First-principles data

harmonic transition-state theory on optB88-vdW//rev-vdW-DF2 run on COH* → OH* + C* on Si-terminated Mo3Si(110) (remark: the same calculation in rev-vdW-DF2 missed its lab check on barriers) finished: log10 of the forward rate constant in s⁻¹ at 200 °C = 4.5, log10 of the forward rate constant in s⁻¹ at 300 °C = 5.9, log10 of the forward rate constant in s⁻¹ at 400 °C = 6.8, log10 of the backward rate constant in site⁻¹ s⁻¹ at 300 °C and unit coverages = 1.1
HISS + one-dimensional multiphonon theory with HSE06 coupling run on m-HfO2, boron interstitial (B_i), spin magnetic moments of 0 and 1 μB in charge states -1 and -2, respectively (remark: one charge is never the lowest (negative U); such values missed their lab check badly, and real capture can be far faster) finished: direct multiphonon electron capture cross-section at 300 K, charge state -1 = 2.6e-18 cm²
r2SCAN-D4//ωB97X-D3(BJ) run on electron-attachment-induced cleavage of vapor-phase TiF3Cl into neutral TiF3 and the atomic chlorine anion (remark: not checked against measurements) finished: thermochemical threshold E_th(0 K) = 0.81 eV
r2SCAN+rVV10 run on a 6-atom Pt cluster on Co(0001), lowest form found, unreacted with the surface (remark: this method missed its lab check; a larger cell may hold a lower, longer shape; a cluster changed between flat and heaped in this method) finished: cluster binding energy per atom vs. separated adatoms on the surface (positive = bound) = 0.54 eV, ΔE for detaching one adatom to infinite separation on the surface = 1.05 eV, ΔE per atom relative to bulk metal = 0.19 eV, energy released per atom on forming the adsorbed cluster from free gas-phase atoms (positive if exothermic) = 5.92 eV, energy cost of dividing into two surface-bound clusters with 4 and 2 atoms = 1.39 eV, energy cost of dividing into two surface-bound clusters with 3 and 3 atoms = 1.13 eV
rev-vdW-DF2 on r2SCAN+rVV10 geometries run on Au single atom + V_Se(top) in free-standing 1T-HfSe2 monolayer (remark: the same calculation in r2SCAN+rVV10 missed its lab check) finished: maximum binding energy over all sites, relative to the free atom (positive = bound) = 4.31 eV, energy of the transition state for crossing the sheet, with the free atom as zero = -0.87 eV, energy change from an adatom on the pristine sheet to the most stable site = -2.87 eV, relative energy of the pass-through transition state (zero: adatom on pristine sheet) = 0.58 eV
a collision-limit estimate on ωB97M(2)//PBE0-D3(BJ) run on gas-phase reaction CrO2I2 → CrO2I + I (remark: not checked against measurements; far from the other functionals) finished: log10 of the upper-bound first-order rate constant (s⁻¹) in the high-pressure limit at 200 °C = -10.1, log10 of the upper-bound first-order rate constant (s⁻¹) in the high-pressure limit at 300 °C = -5.3, log10 of the upper-bound first-order rate constant (s⁻¹) in the high-pressure limit at 400 °C = -2.0
DD-PBE0 on HSE06 geometries run on α-quartz SiO2, phosphorus–arsenic complex (P_Si–As_Si), charge +1, spin 1/2, about C1 symmetry, nucleus: P with 4 O at 1.52 to 1.54 Å, part of the defect, 3.14 Å from the atom with the most spin (remark: this charge is never the stable one) finished: N↑ − N↓ in the atom's Voronoi cell = 0.006 electrons
HSE06 on r2SCAN+rVV10 geometries run on P21/c HfO2 with 6.25% of the cations replaced by Si, fully relaxed, single Hf30Si2O64 SQS (remark: not checked against measurements) finished: theoretical electronic band gap (counting any defect levels) = 5.86 eV
B3LYP-D4/C-PCM run on first intermediate in the aqueous cleavage of the Si-Si bond of Si(OH)3-SiH2OH (a cluster model of silicon) by HF, 3 further explicit waters, etchant at 1 mol/L, associative path; at this point: adduct finished: Si–Si distance to the leaving group = 2.344 Å, Si-F bond length (entering group) = 1.783 Å, entering group–reaction centre–leaving group bond angle = 83 °
HSE06 ΔSCF run on orthorhombic HfO2(100) on amorphous SiO2, Si atom (bonded to 4 O at 1.59 to 1.64 Å; bonded to the added O; 0.5 Å into the amorphous SiO2 from the interface) at interstitial O (charge -2; 0.6 Å into the amorphous SiO2 from the interface) in a stack (remark: atoms' shifts narrowly missed their lab check; one small model of the interface; the frozen core made Si's shifts 12% too large in test molecules) finished: E_B − ⟨E_B⟩ for Si 2p (average taken inside the amorphous SiO2 without the defect) = -1.78 eV
harmonic transition-state theory on RPBE//rev-vdW-DF2 run on scission of surface-bound CCHCCHC into surface-bound CHCCHC and a carbon adatom on Rh(111) finished: log10 of the forward rate constant in s⁻¹ at 200 °C = 0.7, log10 of the forward rate constant in s⁻¹ at 300 °C = 2.9, log10 of the forward rate constant in s⁻¹ at 400 °C = 4.5, log10 of the backward rate constant in site⁻¹ s⁻¹ at 300 °C and unit coverages = 2.6
PBEsol run on Mo2 cluster adsorbed on clean alpha-MoO3(010), minimum-energy configuration found, non-reacted with the surface (remark: the same calculation in r2SCAN+rVV10 missed its lab check) finished: cluster binding energy per atom vs. separated adatoms on the surface (positive = bound) = 0.61 eV, ΔE for detaching one adatom to infinite separation on the surface = 1.22 eV, ΔE per atom relative to bulk metal = 0.67 eV, energy released per atom on forming the adsorbed cluster from free gas-phase atoms (positive if exothermic) = 6.45 eV
ωB97M-V//ωB97X-D3(BJ) run on gas-phase EI fragmentation MoH2F2 + e⁻ → [MoHF2]⁺ + H + 2e⁻ (remark: not checked against measurements; a ground state's spin is unsure) finished: thermochemical threshold E_th(0 K) = 11.61 eV
HSE06 run on β-Si3N4, iridium-on-silicon substitution (Ir_Si), lowest formation energy configuration for each q (remark: the spin is unsure; the supercell may bias an open shell's anisotropy; not checked against measurements) finished: E_f(strained) − E_f(unstrained) for q = -1 at E_F = E_VBM, hydrostatic ΔV/V_0 = -1.5% = 200 meV, E_f(strained) − E_f(unstrained) for q = -1 at E_F = E_VBM, hydrostatic ΔV/V_0 = +1.5% = -205 meV, strain-induced shift in formation energy under -2% in-plane biaxial strain on (001), q = -1, E_F = E_VBM = 259 meV, strain-induced shift in formation energy under +2% in-plane biaxial strain on (001), q = -1, E_F = E_VBM = -394 meV, formation energy at -1% strain under [100] uniaxial stress relative to the unstrained crystal, charge state -1, energetically most favourable orientation, Fermi level at the valence band maximum = -54 meV, formation energy at +1% strain under [100] uniaxial stress relative to the unstrained crystal, charge state -1, energetically most favourable orientation, Fermi level at the valence band maximum = -194 meV
r2SCAN with half a core hole run on InGaZnO4 in the amorphous phase, O atom (neighbours Zn at 1.88 Å (which has 4 O), Zn at 1.90 Å (4 O), In at 2.00 Å (5 O)), non-defective cell, melt-quench realization 7, spectrum broadened by 1 eV, photon energies calibrated using the experimental ZnO peak (remark: not checked against measurements; a learned potential made the glass) finished: X-ray absorption cross-section σ at O K-edge peak 1 of 4 = 1.15 Mb, O K-edge absorption cross section at the 2nd of 4 peaks = 0.73 Mb, maximum cross-section of the 3rd of 4 peaks in the O K-edge absorption spectrum = 0.52 Mb, O K-edge NEXAFS peak height (absolute cross section, 4th of 4 peaks) = 0.51 Mb
RPBE on rescaled rev-vdW-DF2 geometries run on one iodine atom incorporated on the niobium sublattice of NbSi2 at 4.1 Å below the silicon-terminated (10-12) face, relaxed I position: off-site (remark: the same calculation in rev-vdW-DF2 missed its lab check on pure metals; a host atom moved far off its site) finished: substitution energy ΔE_sub (I source: HI gas minus 0.5 H2, Nb sink: solid Nb) = 6.57 eV
r2SCAN-D4//ωB97X-D3(BJ) run on gas-phase dissociative electron attachment e⁻ + Rh(hfac)(C2H4) → Rh(C2H4)⁻ + hfac, hfac: hexafluoroacetylacetonato (remark: not checked against measurements) finished: thermochemical threshold E_th(0 K) = 3.30 eV
RPBE on r2SCAN geometries run on cubic Al3Sc (Pm-3m), vacancy-assisted nickel migration, Al-site substitutional–vacancy pair, vacancy also on the Al site (remark: the same calculation in r2SCAN missed its lab check) finished: E_a for diffusion at constant c_v = 1.17 eV
r2SCAN run on near-interface Si dangling bond with three Si back-bonds at HfO2/Si(001), 0.6 Å into the Si from interface 1, the upper (001) face of Si against HfO2, total charge 0, reaction: Si-H → bare Si + H in a nearby bond (remark: one path at one site in one model; the products have a lower arrangement; the same calculation in HSE06 missed its lab check) finished: activation energy for the reverse reaction, E_a,r = 0.54 eV, ΔE_rxn = 1.75 eV
PBE0-D3(BJ)//ωB97X-D3(BJ) run on gas-phase SnF4(OH2) fragmentation yielding SnF4 and H2O (remark: not checked against measurements) finished: dissociation energy at 0 K = 0.68 eV
r2SCAN on HSE06 geometries run on 4H-SiC (P63mc), vacancy of Si next to interstitial H, 4H polytype, charge -1, spin 1, on the hexagonal site of Si, about C3v symmetry, nucleus: Si with 4 C at 1.83 to 1.91 Å, 1.83 Å from the atom with the most spin, mean of 6 alike finished: N↑ − N↓ in the atom's Voronoi cell = 0.006 electrons
r2SCAN run on MoSi2 (I4/mmm), C11b structure, in biaxial tension in (001), equal strains in the plane, free along its normal finished: smallest elastic wave modulus when biaxially strained by 12% = 69.3 GPa
PBE0-D3(BJ) run on gas-phase reaction PbEt2 → PbEt + Et finished: d_reactant(Pb-C), leaving ligand = 2.288 Å, total Mayer-Wiberg bond order to the leaving ligand = 0.91, relaxed force constant of the bond that breaks = 150 N/m, total Bader charge of the departing ligand in the reactant complex = -0.38 e, unrelaxed electronic dissociation energy = 234 kJ mol⁻¹
RPBE on r2SCAN geometries run on orthorhombic TiSi2 (Fddd), molybdenum-on-titanium substitution (Mo_Ti), chemical-potential range limited by precipitation of the pure elements or by vacancies forming spontaneously, without other compounds as competing phases (remark: not checked against measurements) finished: defect formation energy of dissolved Mo, Ti-rich chemical potentials, bulk Mo reference = 0.12 eV, defect formation energy of dissolved Mo, Si-rich chemical potentials, bulk Mo reference = -1.43 eV
r2SCAN-D4/SMD//B3LYP-D4 with no outer waters run on reaction [MoO2(OH)2(H2O)] + C2H5NO2 ⇌ [MoO2(C2H4NO2)(OH)(H2O)] + H2O in aqueous solution, ligand, in any protonation state: acetohydroxamate (remark: not checked against measurements, and ωB97M-V/SMD's mean absolute error on binding constants is 8.1 log units) finished: decimal logarithm of the equilibrium constant K at 25 °C = 7.2
r2SCAN+rVV10 run on Si(111), with one H on each top Si atom, etch step (*Si)2SiF2 + HF(g) + H2O(g) → (*Si)SiF3 + *SiH + H2O(g) (HF breaking the Si-Si back bond, with H2O as the proton's relay; once the site has reacted with 1 HF), 1.15 nm² cell finished: interatomic Si-F distance in the activated complex (bond made by the reaction) = 1.65 Å, interatomic O-H distance in the activated complex (bond made by the reaction) = 0.97 Å, interatomic Si-H distance in the activated complex (bond made by the reaction) = 1.80 Å, interatomic F-H distance in the activated complex (bond cleaved by the reaction) = 2.11 Å, interatomic O-H distance in the activated complex (bond cleaved by the reaction) = 1.27 Å, r‡(Si-Si), bond cleaved in the reaction = 2.98 Å
r2SCAN+rVV10 run on clean (110) surface of molybdenum, H2 adsorbed on a full inhibitor layer of hexanethiol (bound by HexSH → C6H13* + S* + ½ H2; 2.6 per nm²), 1.54 nm² supercell finished: shortest adsorbate–surface H–S distance (H of the adsorbate, S of the surface) = 3.08 Å, sum of the Bader net atomic charges over the adsorbed molecule = -0.01 e
RPBE ΔSCF on r2SCAN+rVV10 geometries run on pristine copper (111) substrate, surface Cu atom (bonded to 9 Cu, and to Ge of the adsorbate; level with the adsorbate-free surface's top heavy atom) beside reacted GeF4 (split into F3Ge (on Cu) and F (on Cu)), 1.14 nm⁻² coverage (remark: its lab check passed, but had no case like this; other products may be lower) finished: Cu 2p3/2 core-level binding energy (CLBE, Fermi-level reference, aligned to one measured peak) = 933.10 eV, Cu 2p3/2 binding energy shift relative to the substrate peak = 0.29 eV
r2SCAN with HSE06 band edges run on triclinic ordered Hf0.5Zr0.5O2 (P-1), lithium interstitial (Li_i), ordered alloy, elemental reference states for all atomic chemical potentials (remark: a lower state may be missing; not checked against measurements) finished: defect formation energy with E_F halfway between the VBM and CBM = -1.17 eV, favoured charge state with the Fermi energy at the middle of the band gap = 1 e
r2SCAN with HSE06 band edges run on wurtzite BeO, cobalt interstitial (Co_i) (remark: a lower state may be missing; the guest may have taken a host atom's site; such peaks were too low in GaN) finished: peak photon energy emitted if electron capture by the +2 charge state is radiative = 4.55 eV
r2SCAN-D4//rev-vdW-DF2 run on solid Al(C9H18NO)(C7H13N)H2 (C9H18NO has SMILES CC1(C)CCCC(C)(C)N1[O-], C7H13N has SMILES C1CN2CCC1CC2), 2 formula units per primitive cell of the P21/m molecular crystal (remark: the same calculation in rev-vdW-DF2 missed its lab check on differences between like compounds) finished: energy of sublimation in the static-lattice approximation = 115.5 kJ mol⁻¹, molar enthalpy of sublimation at T = 298 K, taken as the electronic sublimation energy minus 2RT = 110.6 kJ mol⁻¹, DFT-D4 dispersion term in the electronic sublimation energy = 72.1 kJ mol⁻¹
RPBE//r2SCAN+rVV10 run on otherwise clean mixed-dimer InP(001)-(2×4) surface, reaction H* + H* → H2(g) (recombinative desorption) at the two atoms of one dimer (In-H and P-H), 2.77 nm² surface cell (remark: r2SCAN+rVV10 missed its lab check on barriers) finished: E_a = 1.32 eV, E_a,rev (from adsorbed products) = 1.19 eV